Calculated properties

With HISS, we obtain for interstitial O near the interface of Al2O3 on Al0.25Ga0.75N(0001) (5.4 Å into the Al0.25Ga0.75N from interface 2, the N face, (000-1), of Al0.25Ga0.75N against Al2O3, bonded to 2 Al + 2 Ga at charge +2, bonded to 2 Al + 1 N at charge 0) (remark: one site in one model; a metastable level in HSE06; includes a wider rearrangement of the stack; the defect moves or rebonds away from this site; the same calculation in HSE06 missed its lab check) a Fermi level position above the Al₀.₂₅Ga₀.₇₅N VBM where the stable charge state changes between +2 and +1 of 1.88 eV and a Fermi level position above the Al₀.₂₅Ga₀.₇₅N VBM where the stable charge state changes between +1 and 0 of 1.71 eV.